DFT results

Formula & Symmetry & Method & N(EF) [per eV per atom] \\
\hline
NdMnSi2 & Cmcm & r²SCAN & 0.31 \\